Simulation summary

| Formula | Symmetry | System | Functional | Remark | Result |
|---|---|---|---|---|---|
| the aqueous cleavage of the In-O bond of In(OH)2(H2O)-OZn(OH)(H2O)2 (a cluster model of an oxide of In, Ga, Zn or Sn, such as IGZO or ITO) by HF | - | 3 further explicit waters, etchant at 1 mol/L, a path on which the metal first binds the new group | B3LYP-D4/C-PCM | this method missed its lab check; the metal has fewer neighbors than in many solids, so may react far more easily than its film; the metal may hold too few waters; ωB97M-V's barriers on metals are below measured ones; forms with a further bridge, which can be much lower, were left out | free energy difference at 25 °C between the two points that fix the ωB97M-V barrier (upper minus lower) 30.0 kJ/mol |
| anatase TiO2 with 1 Ba for Ti and 1 O vacancy in 16 formula units | - | lowest arrangement found, stress-free | r2SCAN+rVV10 | this method missed its lab check; the rutile cell is partly reconstructed; the rutile cell can't hold a distortion that may lower it; the anatase cell is partly reconstructed; these methods wrongly put other TiO2 phases below rutile | energy difference ΔE relative to the rutile structure -1.8 meV per formula unit |
| Cu3Ge | Pmmn | slip by [100] on (010), between atomic planes 2.08 Å apart, axes b < c < a | LDA on r2SCAN geometries | not checked against measurements | γ_us (normal relaxation only) 661 mJ/m² |
| LaNiPO | P4/nmm | relaxed using the r2SCAN functional | r2SCAN + Boltzmann transport with a constant mean free path | this method missed its lab check; a component's sign depends on the scattering that is assumed; the bands' parts of the mean Hall coefficient nearly cancel, so unequal scattering could change even its sign; so anisotropic that a polycrystal's value can lie far from the mean; numerically unsure, as it hardly conducts in one direction | ordinary Hall coefficient for B ∥ a and ω_cτ ≪ 1 at 295 K (R_H < 0 for electrons) 0.097 ×10⁻¹⁰ m³/C; ordinary weak-field Hall coefficient at 295 K with the field along the c axis (negative for electron-like carriers) -0.937 ×10⁻¹⁰ m³/C; ordinary R_H at 295 K (low-field limit, directional average, negative if electron-like) -0.248 ×10⁻¹⁰ m³/C |
| α-cristobalite SiO2(101) surface with 4.9 single silanol groups per nm² | - | C atom (in C10H24N3W; bonded to 3 H and C; one of 6 alike) of the adsorbed product of the step O-H* + W(NtBu)2(NMe2)2 → O-W(NtBu)2(NMe2)* + HNMe2, areal coverage of 0.61 per square nanometer | HSE06 ΔSCF on r2SCAN+rVV10 geometries | its lab check passed, but had no case like this; the product may have lower forms | C 1s core-level binding energy (CLBE, from the surface's pre-adsorption vacuum level, aligned to one measured peak) 289.89 eV |
| bare NiSi (010) substrate (Pnma axes, b < a, c) | - | reacted CH2F2 (split into CH2F (on Si) and F (on Si)), areal coverage of 0.89 per square nanometer | r2SCAN on r2SCAN+rVV10 geometries | the thin slab distorts; the surface is metastable, as it has a lower form; other products may be lower | post-adsorption work function φ 5.06 eV |
| process Si(SiCl3)Cl(g) + e⁻ → Si(SiCl3)(g) + Cl⁺(g) + 2e⁻ | - | - | CCSD(T)//ωB97X-D3(BJ) | not checked against measurements | 0 K thermochemical limit for the reaction 17.10 eV |
| CpH on the Al/Sc-terminated Al3Sc(111) surface | - | - | detailed balance with unit sticking on rev-vdW-DF2 | this method missed its lab check on binding energies | log10 of the desorption rate constant in s⁻¹ at 200 °C 5.1; log10 of the desorption rate constant in s⁻¹ at 300 °C 7.3; log10 of the desorption rate constant in s⁻¹ at 400 °C 8.8 |
| TaPt2 | Cmcm | r2SCAN structure, axes c < b < a | r2SCAN + spin-orbit coupling | - | ρλ along the a axis at constant λ 21.0 ×10⁻¹⁶ Ω m²; product of bulk resistivity and electron mean free path for current along b, with constant mean free path 16.1 ×10⁻¹⁶ Ω m²; ρ₀λ product along c (constant mean free path approximation) 14.3 ×10⁻¹⁶ Ω m²; product of bulk resistivity and electron mean free path ρ_0λ (constant λ, conductivity averaged over directions) 16.7 ×10⁻¹⁶ Ω m² |
| complex of RuOF3 with CH3F produced in the gas-phase abstraction reaction between RuOF4 and CH3 | - | S = 1/2 | ωB97X-D3(BJ) | - | interatomic distance R(Ru-F) for the bond cleaved during the reaction 2.26 Å; Mayer bond order (MBO) of the Ru–F bond cleaved during the reaction 0.20; separation of the carbon and fluorine atoms between which the reaction forms a bond 1.43 Å; carbon-fluorine bond order from Mayer analysis for the bond that the reaction forms 0.74 |
| gaseous Ru(EtCp)(CO)2 | - | name: dicarbonyl(ethylcyclopentadienyl)ruthenium | B2GP-PLYP-D3(BJ)//ωB97X-D3(BJ) | not checked against measurements | vertical ionisation energy (VIE) 6.93 eV; first adiabatic ionization energy (cation relaxes to a rearranged structure) 6.61 eV; EA (vertical) 1.61 eV; AEA 2.11 eV; negative-ion vertical detachment energy 2.62 eV |
| gaseous LaCl3(PH3) | - | name: trichloro(phosphine)lanthanum | binary-encounter-Bethe (BEB) theory on Hartree-Fock orbitals with an ωB97M-V threshold | not checked against measurements; Hartree-Fock's electronic state may differ from DFT's | ionization rate constant K_iz for Maxwellian electrons at T_e = 2 eV 4.5e-16 m³/s; ionization rate constant K_iz for Maxwellian electrons at T_e = 3 eV 4.1e-15 m³/s; ionization rate constant K_iz for Maxwellian electrons at T_e = 5 eV 2.8e-14 m³/s; ionization rate constant K_iz for Maxwellian electrons at T_e = 10 eV 1.4e-13 m³/s |
| CuAu-ordered Ga0.5Al0.5As | P-4m2 | Cl substituting for As, atomically ordered alloy | r2SCAN with HSE06 band edges | a charge may not be stable | (0/1-) thermodynamic transition level above the valence band edge 1.83 eV; (0/1-) thermodynamic transition level below the conduction band edge 0.01 eV |
| gas-phase reaction SiH3N(C(CH3)(NCH3))(CH3) → SiH3NC(CH3)(NCH3) + CH3 | - | - | ωB97M-V//PBE0-D3(BJ) | not checked against measurements; a species has a lower, rearranged form | ΔH_298K of reaction 348.1 kJ/mol |
| amorphous InGaZnO4 (cooled at 270 K/ps) | - | O atom (neighbours Ga at 1.96 Å (which has 5 O), Zn at 2.09 Å (6 O), In at 2.19 Å (6 O), In at 2.23 Å (6 O)), defect-free, quenched sample 7 | r2SCAN ΔSCF | not checked against measurements; a learned potential made the glass | XPS chemical shift ΔE_b of the O 1s level relative to its mean in the defect-free film -0.46 eV |
| Sn at the Σ9 (221)[1-10] symmetric tilt grain boundary in bcc Mo | - | substituting on the most open Mo site, one solute atom per 0.89 nm² | r2SCAN | this method missed its lab check | energy of the segregated solute minus that of the solute on a substitutional site in bulk Mo -1.15 eV |
| slab model of the orthorhombic Pca21 HfO2 (010) surface (free-standing, 6 cation layers) | - | clean slab with relaxed in-plane lattice vectors, areas from the initial (as-cut) cell, polar axis along [001] | r2SCAN+rVV10 | not checked against measurements | average cation Bader charge in cation layer 1 from the surface (averaged over both surfaces) 2.57 e; average cation Bader charge in cation layer 2 from the surface (averaged over both surfaces) 2.65 e; average cation Bader charge in cation layer 3 from the surface (averaged over both surfaces) 2.66 e |
| LaRuSi2 | P21/m | r2SCAN structure, axes b < a < c | LAK | - | product of bulk resistivity and electron mean free path ρ_0λ (constant λ, conductivity averaged over directions) 20.9 ×10⁻¹⁶ Ω m² |
| the transition state in the aqueous cleavage of the Ge-H bond of GeH(GeH3)2-H (a cluster model of germanium) by acid hydrolysis with H3O⁺ | - | 3 further explicit waters, etchant at 1 mol/L, direct path with no adduct; at this point: Ge-O forms, Ge-H breaks and 2 H transfers | ωB97M-V/SMD//B3LYP-D4 | - | Ge(central)–H(leaving) Wiberg index 0.40; charge of the central Ge in Knizia's intrinsic atomic orbital scheme 0.34 e; intrinsic atomic orbital (IAO) charge of the departing hydrogen -0.13 e; Wiberg bond index of the forming Ge–O bond 0.21 |
| rutile SnO2 | P42/mnm | Ta on Sn's site, charge +1, no free-carrier scattering, 1e20 defects/cm³ | PBEsol (partly with r2SCAN force constants) + T-matrix and Boltzmann transport | the same calculation in r2SCAN missed its lab check on dopants that give free carriers; the defect's scattering is probably a little low | avg. phonon-defect relaxation rate 1/τ_def (f = 1.5 THz) 1.1 ns⁻¹; avg. phonon-defect relaxation rate 1/τ_def (f = 2 THz) 23 ns⁻¹; avg. phonon-defect relaxation rate 1/τ_def (f = 3 THz) 51 ns⁻¹; avg. phonon-defect relaxation rate 1/τ_def (f = 4 THz) 34 ns⁻¹; avg. phonon-defect relaxation rate 1/τ_def (f = 6 THz) 29 ns⁻¹; avg. phonon-defect relaxation rate 1/τ_def (f = 8 THz) 85 ns⁻¹ |
| the reaction cyclo[CH2CH2CH2CHCH2CH2CHCH]* → cod* + H* on Si-terminated PtSi(011) (axes b < a < c) | - | cod: 1,5-cyclooctadiene | r2SCAN+rVV10//rev-vdW-DF2 | the same calculation in rev-vdW-DF2 missed its lab check | activation barrier relative to the adsorbed reactant 1.95 eV |
| bare Ru(0001) substrate | - | ordered monolayer of the carboxylic acid C13H23F3O2 (R-COOH → RCOO* + ½ H2, R = 12,12,12-trifluorododecyl) | BEEF-vdW on rev-vdW-DF2 geometries | not checked against measurements; a small difference, which magnifies errors | ΔE_rxn per additional molecule for a coverage change from 3.17 to 3.97 nm⁻² (exothermic if negative) -2.3 eV; ΔE_rxn per additional molecule for a coverage change from 3.97 to 4.54 nm⁻² (exothermic if negative) -1.3 eV |
| monoclinic ZrO2(-111) hydroxylated to 4.5 bridged OH groups/nm² | - | surface O atom (bonded to 3 Zr, and to Si of the adsorbate; 0.7 Å below the adsorbate-free surface's top heavy atom) beside reacted SiH2I2 (split into SiH2 (on O and Zr), I (on Zr) and I (with no bond to the surface)), areal coverage of 0.75 per square nanometer | PBEsol ΔSCF on r2SCAN+rVV10 geometries | its lab check passed, but had no case like this; other products may be lower | O 1s core-level binding energy (CLBE, from the surface's pre-adsorption vacuum level, aligned to one measured peak) 535.82 eV; oxygen 1s core-electron binding energy shift (ΔCEBE) from the same level in the substrate 0.99 eV |
| gas-phase dissociation SiH(NHMe)⁺ → SiH + NHMe⁺ (rearranged) | - | - | ωB97M-V//ωB97X-D3(BJ) | not checked against measurements | dissociation energy at 0 K 2.02 eV |